optB86b-vdW on r2SCAN geometries predicts that dissolved Au in Nb2N in P-31m (rich limits set by the pure elements or spontaneous vacancies, ignoring other compounds) (remark: the same calculation in r2SCAN missed its lab check) has an equilibrium activation energy of diffusion by Nb vacancies, from its most stable site (Nb-rich) of 5.93 eV and an equilibrium activation energy of diffusion by Nb vacancies, from its most stable site (N-rich) of 4.36 eV.